DFT results

compound, space group, theory, result
AsCr2PS8, #8, PBEsol+DMFT, largest lasting moment of a d shell in the paramagnet 3.090 μB; largest instantaneous moment of a d shell 3.301 μB
AsLa2N2Ni4P, #38, PBEsol+DMFT, largest lasting moment of a d shell in the paramagnet 0.116 μB; largest instantaneous moment of a d shell 1.060 μB; mass enhancement of the quasiparticles 1.390